First-principles data

tetragonal chromium disilicide (I4/mmm), (110) face, nonmagnetic calculation by r²SCAN -> work function φ 4.2 eV [experimental value: CrSi2 (P6222): work function 3.7 eV]
Mn3CoPd2 (P4/mmm), (102) surface by r²SCAN -> work function φ 4.1 eV
orthorhombic Cu₂AuSn (Pmmn), (001) face by r²SCAN -> work function φ 4.5 eV
orthorhombic Li₂FeN₂ (Ibam), (121) face by GGA-PBEsol -> work function φ 3.3 eV
monoclinic Mn₂Co₄SiAs (P2₁/m), (011) face by r²SCAN -> work function φ 4.3 eV
cubic PaRu₃B (Pm3̄m), (111) face by r²SCAN -> work function φ 4.6 eV
B2 TiCo (Pm3̄m), (111) face by r²SCAN -> work function φ 3.6 eV
tetragonal Fe₃Ni₄ (I4/mmm), (107) face by r²SCAN -> work function φ 4.8 eV
tetragonal BaB₆O (P4/mmm), (112) face by r²SCAN -> work function φ 3.8 eV
ε-niobium mononitride, (101̄2) face by r²SCAN -> work function φ 3.7 eV [experimental value: NbN (phase not stated): work function 3.92 eV]
C15 ScFe₂, (311) face by r²SCAN -> work function φ 3.7 eV
tetragonal Al₂VO₄ (P4₁22), (110) face by r²SCAN -> work function φ 4.6 eV
monoclinic V₂GeAs (P2₁/m), (011) face by r²SCAN -> work function φ 4.5 eV
orthorhombic Mn₃FeB₂ (Fmm2), (010) face by r²SCAN -> work function φ 4.9 eV
TiNiGe (Pnma), (013) surface, no spin by r²SCAN -> work function φ 4.4 eV
orthorhombic FeNiSi (Pnma), (112) face by r²SCAN -> work function φ 4.8 eV